DFT results

r²SCAN+rVV10 predicts that the reaction Rh* + HCOOH(g) → Rh(HCOO)(g) + 0.5 H2(g) at the added Rh atom (originally bonded to 3 Rh) on (111) surface of rhodium with one adatom (1.55 nm² cell) (remark: not checked against measurements; r2SCAN+rVV10's magnetism here may be an artefact) has an energy of the overall reaction per atom removed of 3.07 eV.
r2SCAN meta-GGA gives an O atom (bonded to 2 In and 2 Zn; 2.96 Å from the defect) at an O vacancy holding one H (charge +1; as H on metal; the missing O was bonded to 1 In, 1 Ga and 2 Zn; nearest metals In at 2.0 Å, Zn at 2.3 Å, Zn at 2.4 Å, Ga at 2.7 Å and Zn at 3.5 Å) in amorphous In-Ga-Zn-O (In:Ga:Zn = 1:1:2) (remark: such values missed their lab check; a learned potential made the glass; includes a lasting rearrangement of the glass) a ¹⁷O C_Q of 1.37 MHz and an electric field gradient asymmetry parameter of 0.61.